| formula | space group | theory | bulk modulus K [GPa] |
|---|---|---|---|
| rubidium telluride | Fm-3m | PET-OMat-S (machine-learned potential) | 12 |